DFT results

α-quartz SiO2 [P3221], Sn on Si's site next to a vacancy of O, charge -1, spin 1/2, about C1 symmetry, nucleus: O with 1 Si at 1.57 Å and 1 Sn at 2.04 Å, 2.04 Å from the atom with the most spin by hybrid DFT (HSE06) => local p-channel spin population (PAW-sphere projection) 0.069 electrons